Computed values

DFT-r2SCAN predicts that a Ga atom (bonded to 5 O at 1.86 to 2.00 Å) in amorphous InGaZnO4 (defect-free, quenched sample 5) (remark: such values missed their lab check; a learned potential made the glass) has a quadrupole coupling C_Q of ⁷¹Ga of 24.6 MHz and a field-gradient asymmetry η of 0.08.